{"formula": "monoclinic HfO2", "sg": "P2_1/c", "case": "W_i defect, net magnetization 1 μB (q = -3), 0 μB (q = -4)", "xc": "DD-r2SCAN", "remark": "one charge is never the lowest (negative U); the host also self-traps holes; such values missed their lab check", "vertical PL energy, valence band hole captured by the defect at q = -4 [eV]": 5.03}